With WC, we obtain for L12 TiPd3 (remark: without LO-TO splitting) an ω_max(Γ) of 229 cm⁻¹.